First-principles data

When an O atom (neighbours Ga at 1.91 Å (which has 4 O), Zn at 2.10 Å (4 O), Zn at 2.17 Å (4 O), In at 2.26 Å (5 O); 2.95 Å from the defect) at interstitial H (charge -1; as H on metal; nearest metals Zn at 1.7 Å, Zn at 1.8 Å, Zn at 1.9 Å, Ga at 3.5 Å and In at 3.5 Å) in amorphous In-Ga-Zn oxide (In:Ga:Zn = 2:1:3) is calculated with DFT (r2SCAN) (remark: such values missed their lab check; a learned potential made the glass; usually not the lowest form at this charge; includes a lasting rearrangement of the glass; the sign means little, as η is near 1), the electric quadrupole coupling constant C_Q of the O-17 nucleus is -3.48 MHz and the electric-field-gradient (EFG) asymmetry η is 0.87. We ran LAK on r2SCAN geometries on an O atom (bonded to 4 In; 3.02 Å from the defect) at an O vacancy holding one H (charge +1; as H on metal; the missing O was bonded to 2 In and 1 Ga; nearest metals Ga at 1.8 Å, In at 2.2 Å, In at 2.3 Å, In at 3.6 Å and Ga at 3.7 Å) in amorphous multicomponent oxide with In, Ga and Zn cations in a mole ratio of 3:2:1 (remark: such values missed their lab check; a learned potential made the glass) and found that its electric quadrupole coupling constant C_Q of the O-17 nucleus is 1.21 MHz. When an O atom (bonded to 2 In, 1 Ga and 1 Zn; to 1 In, 1 Ga and 1 Zn without the defect; 3.91 Å from the defect) at an O vacancy holding one H (charge -1; as H on metal; the missing O was bonded to 2 In and 1 Zn; nearest metals In at 1.8 Å, In at 1.9 Å, Zn at 2.2 Å, Ga at 3.3 Å and Zn at 3.5 Å) in a-InGaZnO₄ obtained at a quenching rate of 3 K ps⁻¹ is calculated with DFT (r2SCAN) (remark: such values missed their lab check; a learned potential made the glass; it may ionize in a larger cell; metals trap two of the electrons, and in HSE06 such forms are almost never as stable as charge +1), the electric quadrupole coupling constant C_Q of the O-17 nucleus is 2.63 MHz and the electric-field-gradient (EFG) asymmetry η is 0.68. We ran HSE06 on r2SCAN geometries on an O atom (bonded to 4 In; 3.13 Å from the defect) at an O vacancy holding one H (charge +1; as H on metal; the missing O was bonded to 3 In; nearest metals In at 1.7 Å, In at 2.0 Å, In at 3.3 Å, Zn at 3.5 Å and In at 3.6 Å) in amorphous In-Zn oxide (In:Zn = 2:1) (remark: such values missed their lab check; a learned potential made the glass; includes a lasting rearrangement of the glass) and found that its electric quadrupole coupling constant C_Q of the O-17 nucleus is 2.46 MHz. We ran LAK on r2SCAN geometries on an O atom (bonded to 2 In and 2 Ga; 3.39 Å from the defect) at an O vacancy holding one H (charge -1; as H on metal; the missing O was bonded to 1 In and 2 Ga; nearest metals Ga at 1.7 Å, In at 1.8 Å, Ga at 2.2 Å, Ga at 3.2 Å and Ga at 3.3 Å) in In-Ga-O in the amorphous phase (In:Ga at. ratio 1:5) (remark: such values missed their lab check; a learned potential made the glass; metals trap two of the electrons, and in HSE06 such forms are almost never as stable as charge +1) and found that its electric quadrupole coupling constant C_Q of the O-17 nucleus is 2.06 MHz. We ran DFT (r2SCAN) on an O atom (bonded to 1 In and 2 Ga; 3.26 Å from the defect) at an O vacancy (charge +2; the missing O was bonded to 2 In, 1 Ga and 1 Zn; nearest metals In at 2.0 Å, Zn at 2.0 Å, In at 2.4 Å, Ga at 2.6 Å and Ga at 3.6 Å) in amorphous multicomponent oxide with In, Ga and Zn cations in a mole ratio of 2:3:1 (remark: such values missed their lab check; a learned potential made the glass; the sign means little, as η is near 1) and found that its electric quadrupole coupling constant C_Q of the O-17 nucleus is -2.89 MHz and its electric-field-gradient (EFG) asymmetry η is 0.99. We ran HSE06 on r2SCAN geometries on an O atom (bonded to 3 Ga; 2.81 Å from the defect) at interstitial H (charge -1; as a hydroxyl; nearest metals In at 2.4 Å, Ga at 2.6 Å, In at 2.8 Å, Ga at 3.1 Å and Ga at 3.3 Å) in In-Ga-O in the amorphous phase (In:Ga at. ratio 1:1) (remark: such values missed their lab check; a learned potential made the glass; metals trap two of the electrons, and in HSE06 such forms are almost never as stable as charge +1) and found that its electric quadrupole coupling constant C_Q of the O-17 nucleus is 3.80 MHz. When an O atom (bonded to 2 Ga and 1 Zn at 1.84 to 2.06 Å) in Ga-Zn-O in the amorphous phase (Ga:Zn at. ratio 5:1) (defect-free, quenched sample 3) is calculated with DFT (r2SCAN) (remark: such values missed their lab check; a learned potential made the glass), the electric quadrupole coupling constant C_Q of the O-17 nucleus is 5.09 MHz and the electric-field-gradient (EFG) asymmetry η is 0.83. We ran LAK on r2SCAN geometries on an O atom (bonded to 1 Ga and 3 Zn; 3.48 Å from the defect) at interstitial H (charge +1; as a hydroxyl; nearest metals Zn at 2.3 Å, Zn at 2.3 Å, Ga at 2.4 Å, Zn at 2.5 Å and Ga at 3.0 Å) in amorphous Ga-Zn oxide (Ga:Zn = 1:1) (remark: such values missed their lab check; a learned potential made the glass) and found that its electric quadrupole coupling constant C_Q of the O-17 nucleus is 2.72 MHz. We ran HSE06 on r2SCAN geometries on an O atom (bonded to 1 In and 2 Ga; 3.43 Å from the defect) at an O vacancy holding one H (charge -1; as H on metal; the missing O was bonded to 2 Ga and 1 Zn; nearest metals Ga at 1.5 Å, Ga at 1.5 Å, Zn at 2.1 Å, Zn at 3.5 Å and Zn at 3.6 Å) in amorphous multicomponent oxide with In, Ga and Zn cations in a mole ratio of 1:4:1 (remark: such values missed their lab check; a learned potential made the glass; metals trap two of the electrons, and in HSE06 such forms are almost never as stable as charge +1) and found that its electric quadrupole coupling constant C_Q of the O-17 nucleus is 5.17 MHz. We ran HSE06 on r2SCAN geometries on an O atom (bonded to 1 In and 2 Ga; 3.55 Å from the defect) at interstitial H (charge -1; as a hydroxyl; nearest metals Ga at 2.4 Å, In at 2.5 Å, In at 2.6 Å, In at 2.6 Å and In at 2.9 Å) in amorphous In-Ga oxide (In:Ga = 2:1) (remark: such values missed their lab check; a learned potential made the glass; it may ionize in a larger cell; metals trap two of the electrons, and in HSE06 such forms are almost never as stable as charge +1) and found that its electric quadrupole coupling constant C_Q of the O-17 nucleus is 4.81 MHz. We ran HSE06 on r2SCAN geometries on an O atom (neighbours Ga at 1.82 Å (which has 4 O), Ga at 1.83 Å (4 O), Zn at 2.02 Å (4 O); 2.28 Å from the defect) at an O vacancy (charge +2; the missing O was bonded to 3 Ga; nearest metals Ga at 2.3 Å, Ga at 2.4 Å, Ga at 2.7 Å, Zn at 2.9 Å and Ga at 3.1 Å) in Ga-Zn-O in the amorphous phase (Ga:Zn at. ratio 2:1) (remark: such values missed their lab check; a learned potential made the glass; includes a lasting rearrangement of the glass) and found that its electric quadrupole coupling constant C_Q of the O-17 nucleus is 5.69 MHz and its electric-field-gradient (EFG) asymmetry η is 0.76.